{"formula": "tetragonal TlAgI2", "sg": "I4/mcm, #140", "case": "electron transport", "xc": "HSE06 with spin–orbit coupling", "Seebeck coefficient (1e+18 cm⁻³ doping, 900 K) [μV/K]": -549, "Seebeck coefficient (1e+19 cm⁻³ doping, 900 K) [μV/K]": -352, "Seebeck coefficient (1e+20 cm⁻³ doping, 900 K) [μV/K]": -168}
{"formula": "hexagonal AgAuIn2O4", "sg": "P-6m2, #187", "case": "p-type conduction", "xc": "HSE06 with spin–orbit coupling", "Seebeck coefficient (1e+18 cm⁻³ doping, 900 K) [μV/K]": -45, "Seebeck coefficient (1e+19 cm⁻³ doping, 900 K) [μV/K]": 283, "Seebeck coefficient (1e+20 cm⁻³ doping, 900 K) [μV/K]": 368, "Seebeck coefficient (1e+21 cm⁻³ doping, 900 K) [μV/K]": 173}